DFT results

Compound & Symmetry & System & Method & Remark & Result \\
\hline
Zn$_2$Ni$_{12}$CuAg & Cmmm, No. 65 & - & PBEsol+DMFT & - & largest lasting moment of a d shell in the paramagnet 0.277 μB; largest instantaneous moment of a d shell 1.020 μB; mass enhancement of the quasiparticles 2.199 \\
Y$_2$NiAl$_4$Ge$_2$ & I4/mmm, No. 139 & - & PBEsol+DMFT & - & largest lasting moment of a d shell in the paramagnet 0.014 μB; largest instantaneous moment of a d shell 0.955 μB; mass enhancement of the quasiparticles 1.013 \\
CoAu$_2$NiIn & P3m1, No. 156 & - & PBEsol+DMFT & - & largest lasting moment of a d shell in the paramagnet 1.106 μB; largest instantaneous moment of a d shell 1.641 μB; mass enhancement of the quasiparticles 3.275 \\
TiCo$_3$Al$_5$ & Imm2, No. 44 & - & PBEsol+DMFT & - & largest lasting moment of a d shell in the paramagnet 0.106 μB; largest instantaneous moment of a d shell 1.610 μB; mass enhancement of the quasiparticles 1.206 \\
LaYMnRh$_2$ & Pmmm, No. 47 & - & PBEsol+DMFT & - & largest lasting moment of a d shell in the paramagnet 3.898 μB; largest instantaneous moment of a d shell 4.002 μB \\
PdS2O5 & C2/c & - & PBEsol+DMFT & - & largest lasting moment of a d shell in the paramagnet 0.013 μB; largest instantaneous moment of a d shell 0.794 μB \\
MoSbF$_6$ & R$\bar{3}$, No. 148 & - & PBEsol+DMFT & - & largest lasting moment of a d shell in the paramagnet 2.876 μB; largest instantaneous moment of a d shell 2.969 μB \\
Sr$_3$Cu$_2$Fe$_2$O$_5$S$_2$ & I4/mmm, No. 139 & -2% biaxial strain in the (001) plane & PBEsol+DMFT & - & largest lasting moment of a d shell in the paramagnet 4.604 μB; largest instantaneous moment of a d shell 4.640 μB \\
calcium cadmium titanium oxide CaCdTi4O8 & Amm2, #38 & - & PBEsol+DMFT & - & largest lasting moment of a d shell in the paramagnet 0.270 μB; largest instantaneous moment of a d shell 1.359 μB; mass enhancement of the quasiparticles 1.455 \\
alpha-MoB$_2$ & P6/mmm, No. 191 & - & PBEsol+DMFT & - & largest lasting moment of a d shell in the paramagnet 0.162 μB; largest instantaneous moment of a d shell 1.746 μB; mass enhancement of the quasiparticles 1.137 \\
VSn & P6/mmm, No. 191 & +2% biaxial strain in the (10-10) plane, other dimensions held & PBEsol+DMFT & - & largest lasting moment of a d shell in the paramagnet 0.589 μB; largest instantaneous moment of a d shell 2.023 μB; mass enhancement of the quasiparticles 1.657 \\
LaNiSb & P6$_3$/mmc, No. 194 & +3.6% biaxial strain in the (10-10) plane & PBEsol+DMFT & - & largest lasting moment of a d shell in the paramagnet 0.062 μB; largest instantaneous moment of a d shell 0.967 μB; mass enhancement of the quasiparticles 1.156 \\
FeGaO$_4$ & I4$_1$md, No. 109 & -0.8% biaxial strain in the (001) plane & PBEsol+DMFT & - & largest lasting moment of a d shell in the paramagnet 2.842 μB; largest instantaneous moment of a d shell 3.109 μB \\
Co2Fe & I4/mcm & - & PBEsol+DMFT & - & largest lasting moment of a d shell in the paramagnet 1.112 μB; largest instantaneous moment of a d shell 2.041 μB; mass enhancement of the quasiparticles 2.484 \\
TiMnGaC & P$\bar{6}$m2, No. 187 & - & PBEsol+DMFT & - & largest lasting moment of a d shell in the paramagnet 0.808 μB; largest instantaneous moment of a d shell 2.068 μB; mass enhancement of the quasiparticles 1.774 \\
Ca$_3$Ga$_3$Sn$_2$VO$_{14}$ & P321, No. 150 & on the lattice of Ca3Al3Sn2VO14 & PBEsol+DMFT & - & largest lasting moment of a d shell in the paramagnet 0.053 μB; largest instantaneous moment of a d shell 1.441 μB \\
MnNi$_2$ & Pnma, No. 62 & - & PBEsol+DMFT & - & largest lasting moment of a d shell in the paramagnet 3.163 μB; largest instantaneous moment of a d shell 3.413 μB \\
Ta$_2$Co$_7$ & C2/m, No. 12 & - & PBEsol+DMFT & - & largest lasting moment of a d shell in the paramagnet 0.533 μB; largest instantaneous moment of a d shell 1.529 μB; mass enhancement of the quasiparticles 1.810 \\
Mn$_3$SnN & Cmcm, No. 63 & - & PBEsol+DMFT & - & largest lasting moment of a d shell in the paramagnet 2.721 μB; largest instantaneous moment of a d shell 3.096 μB \\
CuCr$_5$Se$_8$ & F$\bar{4}$3m, No. 216 & +2.4% biaxial strain in the (001) plane & PBEsol+DMFT & - & largest lasting moment of a d shell in the paramagnet 3.923 μB; largest instantaneous moment of a d shell 4.069 μB \\
Mn$_5$In & Cmmm, No. 65 & -1% uniaxial strain along [010] & PBEsol+DMFT & - & largest lasting moment of a d shell in the paramagnet 3.192 μB; largest instantaneous moment of a d shell 3.420 μB \\
Pd$_3$TeSe$_5$ & R3, No. 146 & on the lattice of Pt3TeSe5 & PBEsol+DMFT & - & largest lasting moment of a d shell in the paramagnet 0.027 μB; largest instantaneous moment of a d shell 0.938 μB; mass enhancement of the quasiparticles 1.035 \\
Nb$_4$Mn$_3$Fe & Pmmm, No. 47 & -0.8% biaxial strain in the (010) plane & PBEsol+DMFT & - & largest lasting moment of a d shell in the paramagnet 0.766 μB; largest instantaneous moment of a d shell 1.844 μB; mass enhancement of the quasiparticles 1.621 \\
MgMnZn$_2$N & P4/mmm, No. 123 & - & PBEsol+DMFT & not the ground state & largest lasting moment of a d shell in the paramagnet 2.805 μB; largest instantaneous moment of a d shell 3.099 μB \\